First-principles data

With r²SCAN, we obtain for LaCoZnGa2 [P4/mmm] an interband part of Im ε(ω) at a photon energy of 3 eV of 19 and an interband part of Im ε(ω) at a photon energy of 5 eV of 8.8.